Computed values

[rev-vdW-DF2] Al(CH3)Cl_ads on ruthenium (0001) (remark: some starts fell apart, so it may be short-lived): net adsorbate charge (Bader partitioning of the electron density) = 0.59 e, ΔWF on adsorption, 1.02 nm² per adsorbate = -0.15 eV, highest harmonic vibrational frequency of the adsorbate = 3026 1/cm